First-principles data

PET-OMAD-S (machine-learned potential) predicts that Pb2CGe in R3m has a formation energy from the elements of 1.02 eV per atom.
DFT (PBEsol) predicts that InGa4Sb5 in I-4m2 has a formation energy from the elements of -0.10 eV per atom.
PET-MAD-S 1.6 (machine-learned potential) gives Mo5W4 in P-3m1 a formation energy from the elements of 0.00 eV per atom.
mBEEF gives ordered KTe0.5S1.5 in Cc (remark: doubtful: it includes the strain energy of another functional's geometry) a formation energy from the elements of -0.89 eV per atom.